Simulation summary

## Zn4V2O9 (P21)
HSE results
calculated Eg^dir: 4.01 eV

## Mn2Ge3O8 (P4332)
r2SCAN+U results
max. atomic moment: 4.06 μ_B
μ0M: 0.00 T
energy by which FM order is favored over the best competing order: -27 meV per magnetic atom

## CaMoN2 (P63/mmc, no. 194)
r²SCAN results
total magnetic moment per atom: 0.00 μB/atom

## Zn2TeSe (P-4m2, no. 115)
HSEsol results
static dielectric constant: 9.6

## AgCuInGaTe4 (I-4, no. 82), temperature: 300, mass of: Ag, mass: 63.5
Boltzmann equation in r2SCAN, with Ag's mass set to 63.5 results
coherence fraction κC/(κP + κC) at 300 K from r2SCAN BTE calculations with one element's mass modified: 2.00 %
4-phonon to total scattering rate ratio τ_4ph⁻¹/τ_tot⁻¹ for heat-carrying modes with one element's mass rescaled (phonon BTE, r2SCAN, 300 K): 20.0 %
mean free path Λ50 at which the normalized cumulative κ_lat reaches 0.5 (r²SCAN BTE, one element's mass modified, T = 300 K): 135.7 nm
lattice thermal conductivity along the a axis at 300 K from the Boltzmann transport equation in r2SCAN with the atomic mass of one element changed: 4.72 W/m-K
b-axis lattice thermal conductivity at 300 K (BTE, r2SCAN) with the atomic mass of one element changed: 4.72 W/m-K
phonon thermal conductivity in the c direction at 300 K from the BTE with r2SCAN force constants and one element assigned a different mass: 4.43 W/m-K

## Sn5O6 (P21/c, no. 14)
r2SCAN+rVV10 results
shear modulus: 29 GPa
E: 67 GPa

## Gd(CN2)Cl (P21/m, no. 11)
HSE results
calculated Eg^dir: 4.95 eV

## BaYCuSe3 (Cmcm, no. 63)
r²SCAN results
total magnetic moment per atom: 0.00 μB/atom

## Y3AlN2 (P63/mmc), (10-11) surface
r²SCAN results
surface formation energy: 1.24 J m-2

## MnCo7 (I4/mmm, no. 139)
Meep, on r2SCAN results
wire-grid polarizer extinction ratio at 193 nm: 14.1 dB
193 nm transmittance as a wire-grid polarizer: 26 %

## Sc5AsS4 (Immm, no. 71)
r²SCAN results
phonon-limited resistivity at 300 K along the most conductive direction (r2SCAN, with any spin-orbit correction): 31.53 uOhm cm

## InSiSe3 (R-3, no. 148)
r2SCAN, of the electrons alone, at long wavelengths results
optical anisotropy Δn: 0.557
refractive index: 2.764

## tetradymite (Bi2Te2S) (R-3m), temperature: 600, bands: hse06, carriers: holes, doping: 19
AMSET without the carriers' screening of phonons (r2SCAN's bands fitted to HSE06's, with spin-orbit coupling) results
relative contribution of polar optical phonons to hole scattering in the pure crystal at 600 K: 90 %
1/τ_POP (holes, pure crystal, 600 K): 126.1 per ps
hole conductivity σp from AMSET (10¹⁹ holes/cm³, 600 K): 57 S/cm
p-type Seebeck coefficient S (10¹⁹ cm⁻³, 600 K, AMSET): 224 μV/K

## (1 1 2)-oriented ZrCoP surface (Pnma, no. 62), non-spin-polarized
r²SCAN results
E_vac − EF: 3.91 eV

## InGeSe3 (R-3, no. 148)
HSE results
calculated Eg^dir: 1.82 eV
calculated band-gap energy (incl. SOC): 1.40 eV

## Zr3Ta2C5 (R-3m, no. 166)
r²SCAN results
volume: 12.2 Å³/atom

## chalcopyrite Ga2AsP
HSE results
calculated Eg^dir: 2.05 eV
experiment: GaP0.5As0.5 (alloy, F-43m): smallest direct gap = 2.04 eV (polycrystal, 1e+17 carriers per cm³, 300 K, electroreflectance)

## AgCuCdSnSe4 (I-4, no. 82)
r2SCAN+rVV10 results
volume: 25.8 Å³/atom

## Ca11Fe2N10 (Cm, no. 8)
HSE06, on the structure from r2SCAN results
clamped-ion dielectric permittivity ε(∞): 5.00

## Hf2Zr2O (P4/mmm, no. 123)
Eliashberg theory (on r2SCAN's linear response, with PBEsol's spin-orbit correction) results
λ⟨ω²⟩ (r2SCAN, with any SOC correction): 156 meV²
Allen-Dynes logarithmic average frequency ωln (r2SCAN, any SOC correction included): 15.4 meV

## InAl7N8 (Cm, no. 8)
G₀W₀@r2SCAN, with spin-orbit coupling where it matters, averaged at 300 K, over all directions results
avg. mh* at the G0W0 level: 2.07 m₀

## HoCoSn (Pnma)
r²SCAN results
remark: 4f moments left out
total magnetic moment per atom: 0.00 μB/atom

## NdSiBO5 (P31, no. 144)
Boltzmann equation in r2SCAN results
r2SCAN BTE coherent share of κ_lat at 300 K: 8.09 %
κL,max/κL,min at 300 K (r2SCAN, BTE): 1.62
κ_lat along the lowest-conductivity axis (T = 300 K, r²SCAN): 3.79 W/m-K
mean relative spectral width of the phonon modes at 300 K from Boltzmann transport theory at the r²SCAN level: 1.52 %
orientation-averaged phonon thermal conductivity at 300 K from r²SCAN Boltzmann transport calculations: 4.57 W/m-K

## Li5YS4 (Immm, no. 71)
r²SCAN results
total magnetic moment per atom: 0.00 μB/atom

## (1 1 4)-oriented ZnSnBi2 surface (I-42d, no. 122)
r2SCAN+rVV10 results
surface formation energy: 0.58 J m-2

## (10-10)-oriented Sc7P3 surface (P63mc, no. 186)
r2SCAN+rVV10 results
E_vac − EF: 3.11 eV

## Ca2NiPd2 (Immm, no. 71)
r²SCAN results
ρ: 5.83 g/cm3
energy above the lowest-energy combination of other phases: 40 meV/atom
cohesion energy: 3.90 eV/atom
D(EF): 0.37 per eV per atom

## La2Pd3Al2 (Cmcm, no. 63)
r²SCAN results
volume: 21.4 Å³/atom

## Pr2Cd5 (Ibam)
r²SCAN results
shear modulus: 22 GPa
E: 58 GPa

## Co7Ge (Cmmm, no. 65)
Meep, on r2SCAN results
wire-grid polarizer extinction ratio at 248 nm: 20.5 dB
248 nm transmittance as a wire-grid polarizer: 43 %

## Ca2MnAs2 (Ibam, no. 72)
r2SCAN+rVV10 results
bulk modulus: 56 GPa

## Rb2GeF6 (P63mc, no. 186)
r2SCAN+rVV10 results
formation energy from the elements: -3.05 eV/atom